Computed values

monoclinic Ba2HfTe4 in P2_1/m, #11, vanadium incorporated on the Hf sublattice, 1 in 4
functional: HSE06
remark: doubtful: it includes the strain energy of another functional's geometry
substitution energy: 1.36 eV

ScIn2GaN4 in C2/m, Al substituting for Ga, 1 in 6
functional: r2SCAN
lattice constant a: 10.56 Å
lattice constant b: 3.193 Å
lattice constant c: 5.535 Å
mean distance from the doped site to its 6 nearest neighbours: 2.143 Å
change in volume per atom: -0.410 %

rhombohedral CaCu2Si (11-20) in R-3m, #166, 6.1 Å film
functional: HSE06
work function: 4.10 eV

orthorhombic Hf3Rh2CuGaAl2 in Amm2, #38
functional: r2SCAN
volume: 16.5 Å³ per atom

triclinic MnIr2Ni6 (100) in P-1, #2, 8.6 Å film
functional: r2SCAN
remark: not the ground state
net moment: 1.17 μB per atom

monoclinic Sc6Zr2O (100) in C2/m, #12, 5.8 Å film
functional: r2SCAN
surface energy: 1.41 J/m²

Ta8Nb in I4/mmm, neutral Nb-on-Ta antisite (next to 8 Ta), 27-atom cell, Nb-rich
functional: r2SCAN
defect formation energy: -0.03 eV

RuRh2Co2Al5 in Cm, (010) surface, 4.1 Å film
functional: HSE06
work function: 4.65 eV